With DFT-PBEsol, we obtain for the Sc_Ca defect (6-fold site) in Ca3Cu2 (space group P4/mbm) (on 1 of 18 sublattice sites) a substitutional energy of 0.2 eV. Calculations on Bi substituting for As in zinc-blende AlAs (space group F-43m) (1 in 27) with DFT-HSE06 yield a substitutional energy of 1.7 eV. With r²SCAN+SOC, we obtain for the Si_Al defect (12-fold site) in Ti2Co3Al3 (space group P4mm) (on 1 of 12 sublattice sites) a substitutional energy of -0.2 eV. With PET-MAD-S 1.6 (machine-learned potential), we obtain for the Mo_W defect (next to 2 Se and 4 Te) in a sheet of W2SeTe3 (on 1 of 12 sublattice sites) a substitutional energy of -0.6 eV. Calculations on the O_N defect in Hf5Zr2N2 (space group C2/m) (on 1 of 8 sublattice sites) with MACE-MPA-0 (machine-learned potential) yield a substitutional energy of -1.7 eV. Calculations on Au substituting for Ag (site 2 of 2) in Ag2CuPTe4 (space group I-4) (1 in 8) with DFT-HSE06 (remark: doubtful: it includes the strain energy of another functional's geometry) yield a substitutional energy of 0.3 eV. Calculations on Si substituting for Mo in BaMoO4 (space group C2/c) (1 in 4) with rMS-RPBEl (remark: doubtful: it includes the strain energy of another functional's geometry) yield a substitutional energy of 2.4 eV. Calculations on Bi substituting for Sn (site 2 of 2) in SnSi3 (space group P-4m2) (1 in 6) with DFT-PBEsol yield a substitutional energy of 1.0 eV. With optB86b-vdW, we obtain for the Fe_V defect in alpha-Zn3V2O8 (on 1 of 4 sublattice sites) (remark: doubtful: it includes the strain energy of another functional's geometry) a substitutional energy of 5.9 eV. With DFT-r2SCAN, we obtain for the Se_Te defect in Sr2TeH2 (space group I4/mmm) (on 1 of 9 sublattice sites) a substitutional energy of -0.3 eV. Calculations on the Sb_Mo defect in Chevrel-phase Mo3S4 (on 1 of 12 sublattice sites) with DFT-r2SCAN yield a substitutional energy of 3.7 eV. With DFT-r2SCAN, we obtain for the Ca_Y defect (14-fold site) in Mg3Y4Ir (space group P4/mmm) (on 1 of 16 sublattice sites) a substitutional energy of 0.2 eV. Calculations on O substituting for N (site 3 of 6) in TaW2N3 (space group P3m1) (1 in 24) with DFT-PBEsol yield a substitutional energy of -1.3 eV. With HSE06+D3(BJ), we obtain for the As_Te defect (next to 3 Ti) in TiPtTe4 (space group P-3m1) (on 1 of 16 sublattice sites) a substitutional energy of 0.5 eV. Calculations on the Au_Al defect in Cr3Si-type Nb3Al (on 1 of 8 sublattice sites) with PET-OMat-S (machine-learned potential) yield a substitutional energy of 0.2 eV. Calculations on Pb substituting for Ag in Ag2CdSnS4 (space group Pmn21) (1 in 8) with DFT-r2SCAN yield a substitutional energy of 0.6 eV. With PBEsol+D3(BJ), we obtain for the Cd_Ga defect in Ag6ZnGa (space group P4/mmm) (on 1 of 4 sublattice sites) (remark: doubtful: it includes the strain energy of another functional's geometry) a substitutional energy of 0.0 eV. With DFT-HSE06, we obtain for the Ni_Ag defect in CaAgZnSi2 (space group I-4m2) (on 1 of 5 sublattice sites) a substitutional energy of -0.9 eV. Calculations on Se substituting for O (next to 4 Mg and 2 Zn) in MgZnO2 (space group P2/m) (1 in 16) with DFT-HSE06 yield a substitutional energy of 6.0 eV. Calculations on the Ti_Ta defect in Ta2Nb2Ru (space group I4/mmm) (on 1 of 10 sublattice sites) with r²SCAN+SOC (remark: doubtful: it includes the strain energy of another functional's geometry) yield a substitutional energy of -0.2 eV. With DFT-HSE06, we obtain for the Cl_Se defect (site 3 of 3) in Pb4SnS2Se3 (space group R3m) (on 1 of 12 sublattice sites) (remark: doubtful: it includes the strain energy of another functional's geometry) a substitutional energy of 0.0 eV. With DFT-HSE06, we obtain for the In_Ta defect in trirutile-type NiTa2O6 (on 1 of 8 sublattice sites) (remark: doubtful: it includes the strain energy of another functional's geometry) a substitutional energy of 8.9 eV. With MACE-MPA-0 (machine-learned potential), we obtain for Lu substituting for Ti in tetragonal SrTiO3 (space group I4/mcm) (1 in 8) a substitutional energy of 1.0 eV. Calculations on the W_Zr defect in ZrSe3 (space group P2_1/m) (on 1 of 12 sublattice sites) with r²SCAN+rVV10 (remark: doubtful: the k-mesh, or the interpolation on it, may be too coarse) yield a substitutional energy of 4.5 eV.